First-principles data

| Crystal | Symmetry | System | Functional | Computed band gap [eV] |
|---|---|---|---|---|
| ZrSn2S5Se | P3m1 | +1.6% biaxial strain in the (0001) plane | HSE06+D3(BJ) | 1.51 |